- SnAlCo$_{2}$ (I4/mmm, No. 139): PET-OMat-S (machine-learned potential) incompressibility 145 GPa
- NbZr$_{2}$Sb (Ama2, No. 40): r2SCAN meta-GGA N(E) within ~0.2 eV of E$_{F}$ 1.209 states/eV per atom
- In$_{8}$Ag (I4/mmm, No. 139): DFT (PBEsol) average volume per atom 24.2 Å^3/atom
- CoRh$_{2}$MgC (P4/mmm, No. 123): SevenNet-l3i5 (machine-learned potential) incompressibility 210 GPa
- SnZrSe$_{2}$Te$_{2}$ (P$\bar{3}$m1, No. 164): DFT-LDA N(E) within ~0.2 eV of E$_{F}$ 0.315 states/eV per atom
- WHfS$_{4}$ (C2/m, No. 12), on the lattice of HfTiS4: rev-vdW-DF2 N(E) within ~0.2 eV of E$_{F}$ 0.609 states/eV per atom
- fcc Ar (Fm-3m), +1.6% biaxial strain in the (111) plane: SCAN+rVV10 strain energy E$_{s}$ -0.526 meV per atom, mean in-plane normal stress in the tension-positive convention 0.188 GPa
- C$_{7}$H$_{3}$F$_{2}$N (P2$_{1}$/m, No. 11): SevenNet-l3i5+D3(BJ) (machine-learned potential) formation enthalpy -0.24 eV atom⁻¹
- Ga$_{2}$In$_{3}$Sb$_{5}$ (C2/m, No. 12): DFT (PBEsol) formation enthalpy 0.02 eV atom⁻¹
- Cu$_{3}$TeS$_{3}$F (R3m, No. 160): r2SCAN meta-GGA elastic stiffness constant C$_{13}$ 46.84 GPa, elastic stiffness constant C$_{33}$ 104.8 GPa, elastic stiffness constant C$_{44}$ 12.43 GPa, Poisson's ratio ν$_{H}$ in the Hill approximation 0.364, isotropic aggregate V$_{P}$ 4.409 km/s, transverse sound velocity v$_{t}$ of the polycrystalline aggregate 2.036 km/s
- TiZr$_{3}$O (Pm$\bar{3}$m, No. 221): MACE-MPA-0 (machine-learned potential) isotropic aggregate V$_{P}$ 5.432 km/s, transverse sound velocity v$_{t}$ of the polycrystalline aggregate 2.700 km/s, θ$_{D}$ from elastic constants 344.9 K
- Ag$_{4}$Be$_{2}$SiGeTe$_{8}$ (Amm2, No. 38): DFT (PBEsol) formation enthalpy -0.06 eV atom⁻¹
- Sr2Cu2Al (R-3m), +1.2% biaxial strain in the (0001) plane: r2SCAN meta-GGA cell length a 4.319 Å, c 27.82 Å, ρ$_{calc}$ 3.649 g/cm3, mean nearest-neighbour distance 2.695 Å, shortest Cu nearest-neighbour distance 2.525 Å, longest center-to-vertex distance in the Cu coordination polyhedron 2.615 Å
- Y5OSe4 (I4/m): r²SCAN+D3(BJ)-ATM average volume per atom 21.7 Å^3/atom
- ZnRuSr$_{2}$O$_{6}$ (I4/m, No. 87): HISS (remark: doubtful) computed energy gap 1.43 eV
- VHf$_{2}$S$_{2}$Se$_{4}$ (Cm, No. 8), -1% biaxial strain in the (001) plane: r²SCAN+D3(BJ) average volume per atom 22.3 Å^3/atom